First-principles data

When substitutional cobalt on the germanium site (Co_Ge) in tetragonal germanium dioxide (charge -2, spin 3/2, about D2h symmetry, nucleus: Ge with 6 O at 1.81 to 1.93 Å, 3.43 Å from the atom with the most spin, mean of 4 alike) is calculated with DD-PBE0 on HSE06 geometries, the ⁷³Ge quadrupolar coupling constant is 34.2 MHz and the ∫(ρ↑ − ρ↓) dV over the atom's Voronoi cell is 0.002 electrons.